Compound & Symmetry & Case & Functional & Remark & Result \\
\hline
gas-phase dissociative ionization e⁻ + ZnMe2(NMe3) → ZnMe2⁺ + NMe3 + 2 e⁻ & - & - & ωB97M-V//ωB97X-D3(BJ) & not checked against measurements & thermochemical reaction threshold ΔE(0 K) 9.43 eV \\
polar orthorhombic (Pca21) Hf0.5Zr0.5O2 with Ca on 3.12% of the cation sites and compensating vacancies on 1.56% of the O sites & - & at zero stress, one Zr16Hf15CaO63 SQS realization, spatially uniform switching, roles of polar and spacer layers exchanged & r²SCAN+rVV10 & - & mean anion–cation relative displacement 0.538 angstrom; path-averaged Z* per anion -1.96 e \\
cation-codoped polar orthorhombic HfO2 containing Gd (6.25% of cation sites) and Ta (6.25% of cation sites) & - & at zero stress, single quasirandom Hf28Gd2Ta2O64 supercell without domain walls, tensor axes: 1 long axis, 3 along P (P = 0 in fluorite) & LDA & not checked against measurements & C11 415 GPa; C22 409 GPa; C33 388 GPa; C23 139 GPa; C13 133 GPa; C12 169 GPa \\
V_O + H near the interface of a-SiO2 on a-InGaZnO4 (model 2) & - & within non-crystalline InGaZnO4, 6.6 Å from interface no. 1 & HISS & one site in one model; a nearby site is lower; a lower state of another sort isn't counted; a lower structure may be missing; the passivant doesn't stay bonded at the defect; includes a wider rearrangement of the stack; its depth differs with its charge; not checked against measurements & reaction energy for defect passivation using H2 molecules as source or sink of atoms, Fermi level at the middle of the amorphous InGaZnO4 band gap (exothermic negative) -3.81 eV \\
reaction AlCl* + H* → Al* + HCl* on Al/Ir-terminated IrAl(110) & - & - & harmonic transition-state theory on optB88-vdW//rev-vdW-DF2 & the same calculation in rev-vdW-DF2 missed its lab check on barriers & log10(k_f/s⁻¹) at 200 °C, per site at unit coverages -12.9; log10(k_f/s⁻¹) at 300 °C, per site at unit coverages -8.5; log10(k_f/s⁻¹) at 400 °C, per site at unit coverages -5.3; log10 of the site-normalized backward rate constant in s⁻¹ at unit coverages, 300 °C 12.1 \\
*SiSiSi → *Si2 + *Si over Rh(211) & - & - & r²SCAN+rVV10//rev-vdW-DF2 & the same calculation in rev-vdW-DF2 missed its lab check; an adsorbate's atoms are at most weakly bonded to each other; the barrier may be too low, as DFT didn't follow the whole path; the slab's lower magnetic state isn't used & reaction barrier measured from the adsorbed reactant 0.63 eV \\
Al2Ti & No. 65 & off-center Cl on Al's site, Wyckoff 4j Al site, lattice parameter a smaller than b & RPBE & not checked against measurements & E_f − E_f,min for Cl sites, Al-rich limit bounded by zero native defect formation energy 1.58 eV; E_f − E_f,min for Cl sites, Ti-rich limit bounded by zero native defect formation energy 0.00 eV; formation energy relative to the most stable Cl site, at the midpoint of the chemical potential range 0.53 eV \\
reaction Mo(NH2)(Cp)* → Mo(Cp)* + NH2* on Mo/N-terminated β-Mo2N(001) & - & - & optB88-vdW//rev-vdW-DF2 & this method puts whole depositions too far uphill & reaction energy relative to isolated adsorbed species, without coadsorbate interactions 0.37 eV \\
gas-phase dissociative ionization e⁻ + AlMe2F → AlMeF + CH3⁺ + 2 e⁻ & - & - & PBE0-D3(BJ)//ωB97X-D3(BJ) & not checked against measurements & thermochemical reaction threshold ΔE(0 K) 13.40 eV \\
lanthanum- and titanium-doped Pca2_1 ZrO2 with the two dopants on 6.25% and 3.12% of the cation sites respectively and 1.56% of the O sites vacant for charge compensation & - & fully relaxed, single Zr29La2TiO63 SQS & PBEsol & not checked against measurements & lattice constant a 5.274 angstrom; lattice constant b 5.072 angstrom; c 5.107 angstrom \\
second intermediate in the aqueous cleavage of the Si-O bond of Si(OSiH3)2(SiH3)-OSiH3 (a cluster model of silicon's native oxide) by HF with H3O⁺ & - & 3 further explicit waters, etchant at 1 mol/L, its parts already together, associative path; at this point: adduct & B3LYP-D4/C-PCM & - & r(Si–O_leaving) 2.108 angstrom; interatomic distance between Si and F in the new bond 1.687 angstrom; angle between the newly formed bond and the leaving-group bond 179 deg \\
clean C54 TiSi2(001) surface & - & Cl atom (in Cl4Ta; bonded to Ta, and to Ti of the surface; Cl-Ta 2.43 Å, Cl-surface Ti 2.43 Å; one of 2 alike) of reacted TaCl5 (split into Cl4Ta (on Si and Ti) and Cl (on Ti)), at a coverage of 0.64/nm² & r²SCAN on r²SCAN+rVV10 geometries & the thin slab distorts; the surface is metastable, as it has a lower form; other products may be lower & Bader atomic charge q(Cl) in the electronic ground state -0.64 e; final-state Bader charge of Cl, including the core-hole charge -0.06 e; core-hole-induced increase in the adsorbate's Bader electron count (overestimates CT) 0.67 \\
amorphous In-Ga-Zn-O (In:Ga:Zn = 3:2:1) & - & Ga atom (bonded to 5 O; 2.70 Å from the defect) at interstitial H (charge -1; as H on metal; nearest metals In at 1.7 Å, In at 2.0 Å, Ga at 2.6 Å, Ga at 2.7 Å and Ga at 3.5 Å) & LAK on r²SCAN geometries & such values missed their lab check; a learned potential made the glass; usually not the lowest form at this charge & ⁷¹Ga C_Q -25.2 MHz \\
(-111) face of bare monoclinic HfO2 & - & ordered monolayer of the carboxylic acid C7H6O2 (R-COOH → RCOO* + H*, R = phenyl, H* on a surface anion), 2.29 × 10¹⁴ molecules/cm², 1 per cell & rev-vdW-DF2 & this kind of calculation missed its lab check & monolayer thickness d between the uppermost atoms of the uncoated substrate and of the molecules, neglecting H 5.7 angstrom \\
reaction TeS2⁺(g, rearranged) → TeS(g) + S⁺(g) & - & - & ωB97M-V//ωB97X-D3(BJ) & not checked against measurements & ΔE of dissociation at 0 K 4.67 eV \\
oxygen vacancy (V_O) close to the interface between amorphous HfO2 and amorphous InGa3Zn2O8 & - & site with 2 Ga and 1 In neighbors in amorphous InGa3Zn2O8, 6.3 Å away from interface 1 & HISS & one site in one model; a metastable level in HSE06; the glass itself may hold the carrier; a nearby site is lower; a lower state of another sort isn't counted; a lower structure may be missing; the same calculation in HSE06 missed its lab check & (+2/+1) charge transition level above the VBM of amorphous InGa3Zn2O8 3.27 eV \\